First-principles data

Pt5TlAs in No. 123, neutral Pt_As defect, 28-atom supercell | vdW-DF-C09 | near-Fermi-level density of states (DOS, window half-width ≈ 0.4 eV) 0.562 states/eV per atom